| Compound | Space group | System | Functional | E_strained − E_unstrained [meV/atom] | Tension-positive uniaxial stress [GPa] |
|---|---|---|---|---|---|
| NbAu4 | I4/m | under uniaxial strain of -0.8% in the [001] direction | PET-OMat-S (machine-learned potential) | 0.197 | -0.422 |